DFT results

| Crystal | Space group | Theory | Calculated SOC-corrected minimum direct gap [eV] |
|---|---|---|---|
| K6U5V2O23 | P21/c | r²SCAN | 1.77 |
| tetragonal Br1 I1 Rb1 | I4/mmm, #139 | r²SCAN+rVV10 | 1.91 |